Computed values

Q: What does r²SCAN+rVV10 give for Ba2SnTe5 [No. 8]?
A: The nearest neighbours (Sn–Te) is 2.80 Å, the nearest neighbours (Te–Te) is 2.81 Å and the nearest neighbours (Ba–Te) is 3.62 Å.

Task: estimate the r²SCAN result for Li15Pd4 [I-43d].
Answer: nearest neighbours (Li–Pd) 2.61 Å and nearest neighbours (Li–Li) 2.69 Å

Task: estimate the r²SCAN result for RhGe13Si17P [Pm].
Answer: nearest neighbours (Rh–P) 2.24 Å, nearest neighbours (Si–P) 2.27 Å, nearest neighbours (Rh–Si) 2.28 Å, nearest neighbours (Si–Si) 2.34 Å, nearest neighbours (Ge–P) 2.35 Å and nearest neighbours (Ge–Si) 2.39 Å

Task: estimate the r²SCAN result for NaBaB5O9 [No. 14].
Answer: nearest neighbours (B–O) 1.33 Å, nearest neighbours (Na–O) 2.45 Å and nearest neighbours (Ba–O) 2.63 Å

Task: estimate the r²SCAN result for Ba2CuN2 [I4/mmm].
Answer: nearest neighbours (Cu–N) 1.79 Å and nearest neighbours (Ba–N) 2.75 Å

Task: estimate the r²SCAN+rVV10 result for C2H13B11KNO [No. 12].
Answer: nearest neighbours (N–H) 1.03 Å, nearest neighbours (C–H) 1.10 Å, nearest neighbours (B–H) 1.18 Å, nearest neighbours (C–O) 1.24 Å, nearest neighbours (C–N) 1.33 Å and nearest neighbours (K–H) 2.61 Å

Q: What does r²SCAN give for La3Pd3Al8 [C2/m]?
A: The nearest neighbours (Pd–Al) is 2.56 Å and the nearest neighbours (La–Al) is 3.09 Å.

Q: What does r²SCAN give for Zr4InC2As [No. 187]?
A: The nearest neighbours (Zr–C) is 2.32 Å, the nearest neighbours (Zr–As) is 2.75 Å and the nearest neighbours (Zr–In) is 3.18 Å.

Task: estimate the r²SCAN result for Li2PaF6 [No. 162].
Answer: nearest neighbours (Li–F) 2.00 Å and nearest neighbours (Pa–F) 2.21 Å

Task: estimate the r²SCAN result for Hf2CoNi [No. 225].
Answer: nearest neighbours (Hf–Co) 2.74 Å and nearest neighbours (Hf–Ni) 2.74 Å

Task: estimate the r²SCAN result for Cu2InF8 [No. 97].
Answer: nearest neighbours (Cu–F) 1.82 Å and nearest neighbours (In–F) 2.18 Å

Q: What does r²SCAN+U give for TiVO4 [No. 5]?
A: The nearest neighbours (V–O) is 1.77 Å and the nearest neighbours (Ti–O) is 1.87 Å.